[B3LYP-D4/C-PCM with 12 explicit outer waters] Ce(NO3)(OH)(H2O)6²⁺ (aq), capped square antiprismatic, singlet, ligand bound by 2 O; ligand, in any protonation state: nitrate: mean cerium–ligand oxygen bond length = 2.612 Å, mean Ce–OH bond distance = 2.142 Å, mean bond length ⟨Ce–Ow⟩ = 2.480 Å, count of donated hydrogen bonds to outer-sphere water = 11, number of H-bonds accepted by the solute from the outer waters = 4